{"formula": "O at the Σ3 (111)[1-10] symmetric tilt grain boundary (coherent twin) in fcc Ir", "case": "substituting for Ir, 1.3 solute atoms per nm²", "xc": "PBEsol + SOC + Landauer transport", "remark": "the same calculation in r2SCAN missed its lab check on pure metals' clean boundaries; may not be converged", "solute-induced increase in specific grain boundary resistance [fΩ m²]": 0.118, "areal resistance [fΩ m²]": 0.255, "electron reflection coefficient R (mean) [%]": 31.6, "G/A (Landauer) [×10¹⁵ S/m²]": 1.240}